Crystal & Case & Method & Remark & Activation energy E_a (reference: reactants adsorbed separately) [eV] \\
\hline
the reaction Ru(dmbd)* + O* → Ru* + CH3C(CH2)C(CH3)CH2O* on Ru(10-15) & dmbd: 2,3-dimethylbutadiene & r2SCAN+rVV10//rev-vdW-DF2 & the same calculation in rev-vdW-DF2 missed its lab check; the saddle is only one stage's, and another may be higher; DFT didn't follow the whole path & 2.55 \\
reaction MoO2Br2* + H* → MoO2Br* + HBr* on Mo(110) precovered with 10.7 H per nm² & supercell area of 1.12 nm² & r2SCAN+rVV10//rev-vdW-DF2 & the same calculation in rev-vdW-DF2 missed its lab check on clean surfaces' barriers; it may split as it lands; only an estimate, as no saddle converged & 3.00 \\
the reaction C2H5* + O* → C2H4* + OH* on Rh(111) & - & RPBE//rev-vdW-DF2 & - & 1.26 \\